compound, symmetry, system, functional, remark, result, measured
Pd2NiGe4, R-3m, -, GGA-PBEsol, without LO-TO splitting, highest zone-center phonon frequency 286 cm⁻¹, -
Mo6Ag, Fmmm, "(010) surface, 8.8 Å film", BEEF-vdW, -, density of states within about 0.2 eV of the Fermi level 0.933 states/eV per atom, -
CsYSnCl6, P312, "(11-20) surface, 3.6 Å film", HSE12s, -, theoretical smallest direct gap 3.936 eV, -
cubic Al4Sb3P, P-43m, -, HSE, -, theoretical band gap 1.46 eV, -
tetragonal Ga4Ag5(110) surface, I4/mmm, 7.0 Å thick, r²SCAN, -, mean distance to the nearest neighbour 2.821 Å; distance between the film's outermost nuclei 4.855 Å; shortest distance between two atoms 2.809 Å, -
LaZr2Sn, Cmcm, -, GGA-PBEsol, -, volume 26.6 Å³ per atom, -
stannite copper cadmium germanium selenide, -, -, HSEsol+SOC, -, theoretical gap between filled and empty levels 0.836 eV, -
tetragonal cadmium(II) oxide (CdO), I4/mcm, "(101) surface plane, 8.0 Å thick", GGA-PBEsol, -, surface energy 0.69 J/m², "CdO (Fm-3m): mean surface energy 0.5 J/m² (rough surface enthalpy from heat of dissolution of powder, heat of solution calorimetry)"
orthorhombic PdSi2P3, Imm2, -, HSE, -, density of states within about 0.4 eV of the Fermi level 0.095 states/eV per atom, -
hexagonal NiIr3(11-20) surface, P-6m2, 8.1 Å thick, r²SCAN, -, surface energy 2.85 J/m², -
monoclinic CoRh2Ir8, C2/m, -, HSE, doubtful: it includes the strain energy of another functional's geometry, formation energy -0.03 eV per atom, -
Y2GeCl2, -, sheet, r²SCAN, -, lattice constant a 4.081 Å; height between the outermost atoms 6.347 Å, -